Calculated properties

HLE17 run on SrPtO3 (Imma), (100) biaxial strain, ε = +1% finished: calculated E_gap = 0.36 eV
DFT (r2SCAN) run on InGaAl2P4 (R3m) finished: calculated E_gap = 1.48 eV
N12-SX run on SrO4I2 (Ccce) finished: calculated E_gap = 2.23 eV
hybrid DFT (HSE06) run on Sr2Ta2O7 (Cmcm), pressure: 15 GPa finished: calculated E_gap = 4.23 eV [expt.: Sr2Ta2O7 (Cmcm) at ambient pressure: band gap = 4.5 eV]
r²SCAN+rVV10 run on Al2SiGeTe6 (Cm) finished: calculated E_gap = 1.39 eV
DFT-PBEsol run on YAgOSe (P4/nmm) finished: calculated E_gap = 1.05 eV
DFT (r2SCAN) run on WMo2Cr (P4/mmm) finished: calculated E_gap = 0.00 eV
DFT-PBEsol run on BaZnGe (P63/mmc) finished: calculated E_gap = 0.00 eV
DFT (LDA) run on Hg3Zn3Se2S2Te2 (Cm) finished: calculated E_gap = 0.00 eV
HISS run on Au2InGaTe4 (I-42m) finished: calculated E_gap = 0.26 eV
rVV10 run on Bi2S3 (C2/c) finished: calculated E_gap = 0.96 eV [expt.: Bi2S3 (phase not stated): band gap = 1.3 eV (direct, approximate)]
DFT-PBEsol run on Sc4IrAu (P4/mmm) finished: calculated E_gap = 0.00 eV
r²SCAN+D3(BJ)-ATM+SOC run on BaSrZnGe (Amm2) finished: calculated E_gap = 0.00 eV
DSH run on NOClF4 (I4cm) finished: calculated E_gap = 6.55 eV
hybrid DFT (HSE06) run on Sr3CaAu (Pm-3m) finished: calculated E_gap = 0.00 eV
DFT (LDA) run on Pd2Zn3 (R-3m) finished: calculated E_gap = 0.00 eV
TM run on HfZrTi2N2 (Pm) finished: calculated E_gap = 0.00 eV
DD-r²SCANH run on TlGa3Al2P6 (P3m1) finished: calculated E_gap = 1.40 eV
PBE0 run on Al3In2As5 (Imm2) finished: calculated E_gap = 2.33 eV
PBE0 run on In2CS (P-4m2) finished: calculated E_gap = 1.78 eV
DFT-PBEsol run on Ca2AuCuP2 (P-6m2), +1% biaxial strain in the (10-10) plane, other dimensions held finished: calculated E_gap = 0.00 eV
r²SCAN0 run on Bi2S2Te (Cm) finished: calculated E_gap = 1.63 eV
N12-SX run on SiGe (Pmma), pressure: 3 GPa finished: calculated E_gap = 1.00 eV [expt.: Si0.5Ge0.5 (alloy, amorphous): optical gap = 1.45 eV (film, hydrogenated a-Si,Ge:H, about 50 at.% Ge, glow discharge, Tauc plot)]
hybrid DFT (HSE06) run on Hg2MgSTe2 (Cm) finished: calculated E_gap = 0.86 eV
hybrid DFT (HSE06) run on BaSbAs (Amm2) finished: calculated E_gap = 0.00 eV
r²SCAN+D3(BJ) run on Zn5Se2Te3 (R3m) finished: calculated E_gap = 1.07 eV
r²SCAN0 run on Na4Sn2Se3STe2 (P1) finished: calculated E_gap = 3.45 eV
rev-vdW-DF2 run on RaSr2Se3 (P-3m1), (11-20) biaxial strain, ε = +2% finished: calculated E_gap = 2.06 eV
hybrid DFT (HSE06) run on Sb2CrO2Se3 (I4/mmm) finished: calculated E_gap = 0.00 eV
DD-RSH-CAM run on Rb3CO3F (P63/m) finished: calculated E_gap = 8.26 eV
rev-vdW-DF2 run on WNbCSn (P-3m1) finished: calculated E_gap = 0.00 eV
DFT-PBEsol run on Ti2CSi (P63/mmc), +1.5% (0001) biaxial strain, out-of-plane dimension fixed finished: calculated E_gap = 0.00 eV